Within r2SCAN+rVV10, TlCePdSe3 (P21/m) is found to have a wavelength of the reflectance dip of 440 nm and a reflectance R(λ_dip) of 28 %.